Compound, Space group, Method, Result, expt.
rhombohedral B2 O6 Sr1 U1, "R-3, #148", r2SCAN+U, magnetisation 0.17 T, -
rhombohedral Cr1 Fe1 Mo1, "R-3m, #166", r2SCAN, magnetisation 0.41 T; spin polarisation at Fermi level -21 %, -
tetragonal Mn2 Mo1 Pt9, "P4/mmm, #123", r2SCAN, magnetisation 0.68 T; spin polarisation at Fermi level 16 %, -
Co7Si, Fm-3m, r2SCAN, magnetisation 1.55 T; spin polarisation at Fermi level -33 %, -
orthorhombic Fe1 Ni1 Pt1 Ti1, "Pmmm, #47", r2SCAN, magnetisation 0.42 T; spin polarisation at Fermi level -81 %, -
tetragonal La2 Mg1 O12 Ru2 Sr4, "P4/nmm, #129", r2SCAN, magnetisation 0.16 T; spin polarisation at Fermi level -99 %, -
orthorhombic Fe1 Ru3 V4, "Pmmm, #47", r2SCAN, magnetisation 0.056 T; spin polarisation at Fermi level -45 %, -
orthorhombic Ra1 S2 Se1 V1, "Amm2, #38", r2SCAN+rVV10, magnetisation 0.098 T; spin polarisation at Fermi level 93 %, -
cubic Mg1 Pd1 Y4, "F-43m, #216", r2SCAN, magnetisation 0.042 T; spin polarisation at Fermi level -20 %, -
Rb2NpO2F4, C2/m, r2SCAN, magnetisation 0.072 T, -
LiNb8O14, Pbam, r2SCAN, magnetisation 0.042 T; spin polarisation at Fermi level -79 %, -
monoclinic Ga1 Sn2 Y8, "C2/m, #12", r2SCAN, magnetisation 0.020 T; spin polarisation at Fermi level 5 %, -
monoclinic Np1 O8 P2 Rb1, "C2/m, #12", r2SCAN+U, magnetisation 0.11 T, -
CePdGa, Pnma, r2SCAN, magnetisation 0.20 T; spin polarisation at Fermi level 40 %, -
MgTi5In2, Amm2, r2SCAN, magnetisation 0.50 T; spin polarisation at Fermi level -4 %, -
ZrTi2Fe, P4/mmm, r2SCAN, magnetisation 0.012 T; spin polarisation at Fermi level 2 %, -
cubic C1 Co2 Ta4, "Fd-3m, #227", r2SCAN, magnetisation 0.39 T; spin polarisation at Fermi level -16 %, -
orthorhombic Ba3 O6 V1, "Cmc21, #36", r2SCAN, magnetisation 0.059 T, -
orthorhombic Al1 Cu2 F6, "Pnnm, #58", r2SCAN+U, magnetisation 0.11 T, -
triclinic H4 Mn7 O24 P6, "P-1, #2", r2SCAN+U, magnetisation 0.13 T, -
La3PuO6Cl3, P21, r2SCAN+U, magnetisation 0.10 T, -
Ni2O3, Ia-3, r2SCAN+U, magnetisation 0.49 T; spin polarisation at Fermi level 100 %, -
tetragonal Co3 Ni1 Pt4, "I4/mmm, #139", r2SCAN, magnetisation 0.95 T; spin polarisation at Fermi level -59 %, -
tetragonal Cu2 Mn1 Te4 Tl1, "I-42m, #121", r2SCAN+rVV10, magnetisation 0.20 T; spin polarisation at Fermi level 99 %, -
monoclinic Ag2 Mn1 Te6 V2, "C2/m, #12", r2SCAN+rVV10, magnetisation 0.30 T; spin polarisation at Fermi level 64 %, -
orthorhombic Gd5 Si4, "Pnma, #62", r2SCAN, magnetisation 2.05 T; spin polarisation at Fermi level 100 %, saturation moment per atom = 4.02 μB (orthorhombic)
trigonal Ba1 Ca1 Ni3, "P3m1, #156", r2SCAN+rVV10, magnetisation 0.045 T; spin polarisation at Fermi level -38 %, -
cubic Cr1 Ga1 Ru1 V1, "F-43m, #216", r2SCAN, magnetisation 0.43 T; spin polarisation at Fermi level -94 %, -
trigonal Li1 Mn1 O6 Pu1, "P-31c, #163", r2SCAN, magnetisation 0.45 T, -
monoclinic Ca1 La1 N3 Pu1, "P21/m, #11", r2SCAN, magnetisation 0.48 T, -
orthorhombic CaMnO3 (calcium manganite), "Cmcm, #63", r2SCAN+U, magnetisation 0.68 T, -
La3Pd2Sn2, Pbcm, r2SCAN, magnetisation 0.052 T; spin polarisation at Fermi level 30 %, -